Computed values

| Formula | System | Method | Remark | Result |
|---|---|---|---|---|
| dissociation of adsorbed CH2C(CH)N into adsorbed CHC(CH)N and H on Mo(111) | - | rev-vdW-DF2 | not checked against measurements | reaction energy with each species adsorbed separately -0.22 eV |
| otherwise H-covered Si(001) with a (2×1) reconstruction | reaction SiH2CH3* + H* → SiH2* + CH4(g) (elimination from an adsorbed fragment; the group's CH3 leaves with the other site's H) at the two atoms of one dimer (Ge-SiH2CH3 and Ge-H), 2.36 nm² supercell | ωB97M-V//r²SCAN+rVV10 with a CCSD(T) cluster correction | not checked against measurements; the path's product lies well above the lowest | energy of reaction to the separated products 1.93 eV; energy change of reaction up to the adsorbed products 1.81 eV; E_des of the gaseous product 0.13 eV |
| bare Ru(0001) surface | reaction EtOH → C2H5O* + H* (by C-H scission; EtOH = ethanol), surface cell area 1.01 nm² | rev-vdW-DF2//r²SCAN+rVV10 | not checked against measurements | reaction energy from the separated reactants to the adsorbed products -1.01 eV |
| otherwise H-covered (11-20) surface of 4H-SiC | reaction NH2* → NH* + H* (decomposition of an adsorbed fragment; the group's H moves to a surface C atom that is bonded to its site) at two bonded surface atoms (Si-NH2 and bare C), 1.07 nm² supercell | rev-vdW-DF2//r²SCAN+rVV10 | not checked against measurements | reaction energy 0.41 eV |